Simulation summary

| compound | symmetry | theory | calculated VBM–CBM gap [eV] |
|---|---|---|---|
| SiTe2 | Ibam, orthorhombic | HSE06+D3(BJ) | 0.25 |